DFT results

formula & symmetry & functional & result \\
\hline
CoVO3 & P-1 & r²SCAN+U & first-neighbor distance r(V–O) 1.78 Å; first-neighbor distance r(Co–O) 2.00 Å \\
Cu2Ga2SeS3 & C2 & r2SCAN & first-neighbor distance r(Cu–S) 2.29 Å; first-neighbor distance r(Ga–S) 2.30 Å; first-neighbor distance r(Ga–Se) 2.40 Å \\
K3Ta3O6(BO3)2 & P-62m & r2SCAN & first-neighbor distance r(B–O) 1.37 Å; first-neighbor distance r(Ta–O) 1.94 Å; first-neighbor distance r(K–O) 2.78 Å \\
RbYbBr3 & Pnma & r²SCAN+rVV10 & first-neighbor distance r(Yb–Br) 2.85 Å; first-neighbor distance r(Rb–Br) 3.42 Å \\
BiCuO2 & P21/m & r²SCAN+rVV10 & first-neighbor distance r(Cu–O) 1.82 Å; first-neighbor distance r(Bi–O) 2.16 Å \\
CrVAsO6 & P42nm & r²SCAN+U & first-neighbor distance r(As–O) 1.84 Å; first-neighbor distance r(V–O) 1.91 Å; first-neighbor distance r(Cr–O) 1.95 Å \\
Zn2TeO5 & C2/c & r2SCAN & first-neighbor distance r(Te–O) 1.90 Å; first-neighbor distance r(Zn–O) 1.94 Å \\
Ca3SiO4Br2 & P-1 & r2SCAN & first-neighbor distance r(Si–O) 1.62 Å; first-neighbor distance r(Ca–O) 2.23 Å; first-neighbor distance r(Ca–Br) 3.03 Å \\
Cu2ZnSnS4 & P-42c & r2SCAN & first-neighbor distance r(Cu–S) 2.29 Å; first-neighbor distance r(Zn–S) 2.34 Å; first-neighbor distance r(Sn–S) 2.44 Å \\
La3Ni2B2N3 & I4/mmm & r2SCAN & first-neighbor distance r(B–N) 1.45 Å; first-neighbor distance r(Ni–B) 2.12 Å; first-neighbor distance r(La–N) 2.54 Å \\
TiOCl & Pmmn & r²SCAN+U+rVV10 & first-neighbor distance r(Ti–O) 1.96 Å; first-neighbor distance r(Ti–Cl) 2.42 Å \\
KCu4S3 & P4/mmm & r2SCAN & first-neighbor distance r(Cu–S) 2.30 Å; first-neighbor distance r(K–S) 3.33 Å \\
AgCuF4 & P21/c & r2SCAN & first-neighbor distance r(Cu–F) 1.88 Å; first-neighbor distance r(Ag–F) 2.09 Å \\
SrCuO2(O2) & P-1 & r2SCAN & NN O–O separation 1.30 Å; first-neighbor distance r(Cu–O) 1.77 Å; first-neighbor distance r(Sr–O) 2.45 Å \\
In2SiO5 & Pnnm & r2SCAN & first-neighbor distance r(Si–O) 1.64 Å; first-neighbor distance r(In–O) 2.02 Å \\
Ag(BF4)F & P4/n & r2SCAN & first-neighbor distance r(B–F) 1.40 Å; first-neighbor distance r(Ag–F) 2.02 Å \\
GeSbTe3 & P21/m & r²SCAN+rVV10 & first-neighbor distance r(Ge–Te) 2.76 Å; first-neighbor distance r(Sb–Te) 2.99 Å \\
PtSn3S8 & R-3m & r²SCAN+rVV10 & first-neighbor distance r(Pt–S) 2.40 Å; first-neighbor distance r(Sn–S) 2.56 Å \\
SrHfV2O8 & C2/m & r2SCAN & first-neighbor distance r(V–O) 1.64 Å; first-neighbor distance r(Hf–O) 2.05 Å; first-neighbor distance r(Sr–O) 2.57 Å \\
Mn3Ni2 & P4/mmm & r2SCAN & first-neighbor distance r(Mn–Ni) 2.52 Å; NN Mn–Mn separation 2.69 Å \\
Sc3RhO6 & R-3 & r2SCAN & first-neighbor distance r(Rh–O) 2.03 Å; first-neighbor distance r(Sc–O) 2.06 Å \\
La2NiCoO6 & R-3 & r²SCAN+U & first-neighbor distance r(Co–O) 1.90 Å; first-neighbor distance r(Ni–O) 2.01 Å; first-neighbor distance r(La–O) 2.43 Å \\
Sr3TiTaO7 & Imm2 & r²SCAN+U & first-neighbor distance r(Ta–O) 1.94 Å; first-neighbor distance r(Ti–O) 1.99 Å; first-neighbor distance r(Sr–O) 2.37 Å \\
BaP3 & P21/c & r²SCAN+rVV10 & NN P–P separation 2.18 Å; first-neighbor distance r(Ba–P) 3.26 Å \\